Computed values

An O atom (bonded to 1 In, 1 Ga and 2 Zn; 3.76 Å from the defect) at interstitial H (charge +1; as a hydroxyl; nearest metals Ga at 2.5 Å, Ga at 2.6 Å, Zn at 2.6 Å, In at 2.7 Å and Ga at 2.9 Å) in a-InGaZnO4 (low density, 5.24 g/cc) was studied in HSE06 on r2SCAN geometries (remark: such values missed their lab check; a learned potential made the glass), where its quadrupole coupling C_Q of ¹⁷O equals 2.09 MHz.